DFT results

W4S3Te5 (P3m1); rVV10; shear modulus (Hill average): 33.39 GPa; Young's modulus (Hill average): 81.48 GPa; elastic constant C11: 156.1 GPa; elastic constant C12: 31.14 GPa; elastic constant C13: 14.53 GPa; elastic constant C33: 57.91 GPa
TlBiCr2O6 (Pmm2), on the lattice of TlBiMo2O6; GGA-PBEsol; net moment: 0.40 μB/atom